Simulation summary

Task: estimate the r²SCAN result for a Zn atom (bonded to 4 O at 1.88 to 2.19 Å) in amorphous InGaZnO4 (cooled at 270 K/ps) (defect-free, quenched sample 3) (remark: such values missed their lab check; a learned potential made the glass).
Answer: ⁶⁷Zn quadrupole coupling constant (C_Q) -23.1 MHz and quadrupolar asymmetry parameter ηQ 0.88